Compound & Case & Functional & Remark & Total ionisation cross section σ$_{ion}$ for 1000 eV electrons [Å²] \\
\hline
gaseous CoF(CO) & name: carbonylfluorocobalt & binary-encounter-Bethe (BEB) theory on Hartree-Fock orbitals with an ωB97M-V threshold & not checked against measurements & 2.78 \\